the reaction cyclo[C(CH2CH3)CH2CH2CH2CH]* → cyclo[C(CH2CH3)CH2CH2CHCH]* + H* on Ru(10-11); rev-vdW-DF2 (remark: not checked against measurements); reaction energy for separately adsorbed reactants and products: -0.67 eV
SiH4* + F* → SiH3* + HF* on Mo(111); r2SCAN+rVV10//rev-vdW-DF2 (remark: not checked against measurements); reaction energy for separately adsorbed reactants and products: -0.49 eV